Relaxed structures from a DFT study of the aqueous cleavage of the Ge-Si bond of Ge(OH)-Si at a corner of a ten-atom cage cut from silicon and capped with H, as on a (111) face, with Si elsewhere (a cluster model of SiGe) by water; 3 further explicit waters

They can include metastable forms and fragments. Learned potentials proposed many of the starting structures.

The reactants' complex (1 Ge, 24 H, 5 O and 9 Si atoms, singlet), relaxed in B3LYP-D4 in a continuum of water:
39
pbc="F F F"
O -2.495 -0.891 -0.314
Ge -0.942 0.093 -0.457
Si 0.821 -0.937 0.812
Si 2.723 0.428 0.62
Si 2.234 2.558 1.48
Si 0.49 3.561 0.267
Si 1.11 3.726 -1.993
Si 1.609 1.609 -2.882
Si 3.341 0.627 -1.637
Si -0.3 0.247 -2.766
Si -1.449 2.251 0.45
O -1.652 -3.05 3.195
O -3.262 -1.055 2.268
O -1.04 -4.616 1.044
O -1.907 -3.389 -1.225
H -2.333 -1.811 -0.651
H 0.42 -1.053 2.239
H 1.098 -2.301 0.287
H 3.851 -0.171 1.392
H 1.849 2.447 2.915
H 3.447 3.417 1.395
H 0.224 4.925 0.81
H 2.308 4.604 -2.111
H 0.005 4.352 -2.773
H 2.037 1.757 -4.304
H 4.564 1.469 -1.743
H 3.66 -0.718 -2.194
H -0.009 -1.116 -3.289
H -1.415 0.829 -3.562
H -2.575 2.866 -0.304
H -1.86 2.104 1.874
H -2.224 -2.299 2.889
H -0.831 -2.628 3.492
H -3.039 -0.194 2.653
H -3.006 -0.978 1.31
H -1.27 -4.058 1.832
H -1.478 -5.466 1.199
H -1.57 -3.86 -0.42
H -1.132 -3.278 -1.796

The products' complex (1 Ge, 24 H, 5 O and 9 Si atoms, singlet), relaxed in B3LYP-D4 in a continuum of water:
39
pbc="F F F"
O 1.566 -2.384 1.383
Ge 0.271 -1.543 0.371
Si -0.445 0.16 1.918
Si 0.852 2.107 1.646
Si 2.845 1.636 0.496
Si 2.401 0.986 -1.718
Si 1.17 2.653 -2.82
Si -0.839 3.147 -1.709
Si -0.366 3.761 0.507
Si -2.313 1.325 -1.777
Si 1.234 -1.057 -1.783
O 0.399 -3.443 3.634
O -2.544 -2.713 -2.191
O -2.112 -3.357 2.529
O -1.013 -2.802 0.087
H 2.073 -3.039 0.876
H -1.889 0.434 1.704
H -0.257 -0.397 3.284
H 1.189 2.624 3.005
H 3.696 2.858 0.477
H 3.595 0.559 1.198
H 3.693 0.794 -2.439
H 1.996 3.891 -2.887
H 0.887 2.214 -4.215
H -1.494 4.298 -2.396
H -1.633 4.031 1.242
H 0.434 5.018 0.495
H -3.602 1.665 -1.118
H -2.58 0.907 -3.177
H 2.16 -2.181 -2.09
H 0.15 -1.035 -2.799
H 0.897 -3.115 2.845
H 0.703 -4.354 3.766
H -2.081 -2.091 -2.772
H -2 -2.727 -1.366
H -2.582 -2.6 2.91
H -1.248 -3.394 3.011
H -1.497 -3.009 0.928
H -1.718 0.174 -1.057

A reactant or product on its own (1 Ge, 18 H, 2 O and 9 Si atoms, singlet), relaxed in B3LYP-D4 in a continuum of water:
30
pbc="F F F"
O 2.196 -0.225 2.327
Ge 0.659 0.718 2.621
O 0.722 1.214 4.385
Si 0.893 2.652 1.204
Si -0.244 2.36 -0.827
Si 0.887 0.865 -2.241
Si 0.864 -1.346 -1.455
Si 1.874 -2.749 -3.039
Si -1.356 -2.004 -1.089
Si -2.398 -0.591 0.467
Si -2.42 1.603 -0.37
Si -1.294 -0.699 2.538
H 2.151 -1.125 2.687
H 1.409 1.88 4.55
H 0.303 3.798 1.946
H 2.345 2.905 1.002
H -0.321 3.69 -1.5
H 2.29 1.328 -2.432
H 0.219 0.883 -3.572
H 1.604 -1.424 -0.167
H 3.283 -2.343 -3.291
H 1.124 -2.664 -4.32
H 1.866 -4.164 -2.58
H -2.094 -1.937 -2.381
H -1.405 -3.412 -0.605
H -3.803 -1.045 0.684
H -3.068 2.517 0.612
H -3.226 1.628 -1.622
H -0.862 -2.088 2.848
H -2.198 -0.226 3.62
